When W on the Mo site (next to 6 Se) in MoSeTe [P-6m2, hexagonal] (1 in every 8 substituted) is calculated with SCAN (remark: doubtful: it includes the strain energy of another functional's geometry), the substitution energy is 0.53 eV.
We ran GGA-PBEsol on As on the S site (next to 2 Zr) in CaZrS₃ [Pnma, orthorhombic] (1 in every 24 substituted) and found that its substitution energy is 2.50 eV.